First-principles data

Within r2SCAN, a Ga atom (bonded to 4 O at 1.80 to 1.87 Å) in low-density amorphous InGaZnO4 (5.53 g/cm³) (sample 3, generated by quenching, no defect introduced) (remark: such values missed their lab check; a learned potential made the glass) is found to have a quadrupole coupling C_Q of ⁷¹Ga of 13.9 MHz and a field-gradient asymmetry η of 0.41.

Mo ad-cluster of 3 atoms on Cu(100) (most favorable lying-down configuration) was studied in r²SCAN+rVV10, where its shortest Mo-Mo distance within the cluster equals 2.26 Å, its shortest distance to a surface Cu atom equals 2.49 Å, its net Bader charge on the cluster equals 0.76 e, its net Hirshfeld spin moment on the cluster equals 0.0 μB and its adhesion energy against the free cluster frozen in this shape (positive if bound) equals 7.80 eV.

Within HSE06 ΔSCF on r²SCAN+rVV10 geometries, an Al atom (bonded to Cl, and to O of the surface) of intact adsorbed AlCl on SiO2(101) (α-cristobalite, single SiOH: 4.9 nm⁻²) (adsorbed at a surface density of 0.61 × 10¹⁴ per cm²) (remark: not checked against measurements; at best metastable, as a reacted form is lower) is found to have a core-level Al 2p3/2 binding-energy shift (relative to Al bonded to Cl in gaseous aluminium monochloride) of -1.93 eV.

Within ωB97M-V without VV10//ωB97X-D3(BJ), gaseous TiF4(CO) (name: carbonyltetrafluorotitanium) (remark: not checked against measurements) is found to have a mean static electronic polarizability of 6.85 Å³.

Within r²SCAN+rVV10//rev-vdW-DF2, CH3C(CH2)CH2_ads → TMM_ads + H_ads on the (111) face of Mo (tmm: trimethylenemethane) (remark: the same calculation in rev-vdW-DF2 missed its lab check) is found to have an activation barrier from the adsorbed reactant of 0.36 eV.

Within r²SCAN+rVV10, a shorted parallel-plate capacitor made of (0001)-oriented WZ Al0.67Sc0.33N and (111)-oriented, hafnium-terminated HfN electrodes (film thickness: 8 cation planes, alloy order: zigzag minority-cation chains, electrodes: rock-salt HfN strained to the film, interfaces: abrupt, single domain, plane order: tail to head of P) (remark: not checked against measurements) is found to have a mean cation Bader charge in cation plane 1 of 2.19 e, a mean cation Bader charge in cation plane 2 of 2.22 e, a mean cation Bader charge in cation plane 3 of 2.23 e, a mean cation Bader charge in cation plane 4 of 2.23 e, a mean cation Bader charge in cation plane 5 of 2.23 e and a mean cation Bader charge in cation plane 6 of 2.23 e.

C on the O site in monoclinic hafnia [P2_1/c] (most stable configuration of each charge state) was studied in HSE06 (remark: the supercell may bias an open shell's anisotropy; not checked against measurements), where its change in formation energy at a hydrostatic volume change of -1.5% (charge +3, Fermi level at the valence band top) equals -25 meV, its change in formation energy at a hydrostatic volume change of +1.5% (charge +3, Fermi level at the valence band top) equals -31 meV, its change in formation energy at -2% biaxial strain in the (001) plane (charge +3, Fermi level at the valence band top) equals -54 meV, its change in formation energy at +2% biaxial strain in the (001) plane (charge +3, Fermi level at the valence band top) equals -192 meV, its change in formation energy at -1% strain under uniaxial stress along [100] (charge +3, Fermi level at the valence band top) equals -57 meV and its change in formation energy at +1% strain under uniaxial stress along [100] (charge +3, Fermi level at the valence band top) equals 43 meV.

the polar Pca2₁ phase of HfO2 with 6.25 cat.% Si ((001) film, -3% biaxial strain, Hf30Si2O64 SQS cell, homogeneous polarization switching via Pbcm with O crossing the cation planes) was studied in r2SCAN (remark: the same calculation in r2SCAN+rVV10 missed its lab check; real films switch at far lower fields), where its intrinsic coercive field from the path's steepest slope (forward) equals 26.4 MV/cm and its intrinsic coercive field from the path's steepest slope (backward) equals 26.7 MV/cm.

Within PBEsol on HSE06 geometries, an Au substitutional adjacent to an Al substitutional in c-silicon (charge -1, spin 1/2, about Cs symmetry, nucleus: Si with 3 Si at 2.34 to 2.37 Å and 1 Al at 2.43 Å, 4.49 Å from the atom with the most spin, mean of 2 alike) is found to have a net spin on the atom (in its Voronoi cell) of 0.027 electrons.

Within rev-vdW-DF2, the reaction NH3* + F* → NH2* + HF* on Al-terminated RuAl(100) (remark: this method missed its lab check; a lower minimum lies just before the saddle) is found to have an activation barrier from the separately adsorbed reactants of 1.73 eV.

Within HSE06-D3(BJ)//r²SCAN+rVV10 with a ωB97M-V cluster correction, the etch step (*Ge)2(*GeCl)GeCl + H(g) → (*Ge)2GeHCl + *GeCl• (H• breaking the Ge-Ge dimer bond) on Ge(100)-(2×1):Cl with one Cl on each dimer atom (in-plane supercell area: 1.28 nm2) (remark: not checked against measurements) is found to have a reaction energy (from the separated reactants to the product) of -1.50 eV.

the aqueous cleavage of the Si-N bond of SiF2-NH in the ring SiF2NH(SiH2NH)2 (a cluster model of silicon nitride) by HF with H3O⁺ (associative mechanism, 3 additional explicit waters, preformed etchant complex at 1 mol/L) was studied in PBE0-D3(BJ)/SMD//B3LYP-D4 (remark: this method missed its lab check), where its Gibbs energy of the reactant complex relative to the separated reactants (25 °C) equals 26.8 kJ/mol, its Gibbs energy of the first intermediate relative to the separated reactants (adduct, 25 °C) equals 13.4 kJ/mol, its Gibbs energy of the second transition state relative to the separated reactants (2 H transfers, 25 °C) equals 24.7 kJ/mol, its Gibbs energy of the second intermediate relative to the separated reactants (adduct, 25 °C) equals -12.4 kJ/mol, its Gibbs energy of the third transition state relative to the separated reactants (Si-N breaks, 25 °C) equals -1.9 kJ/mol and its Gibbs energy of the product complex relative to the separated reactants (25 °C) equals -76.5 kJ/mol.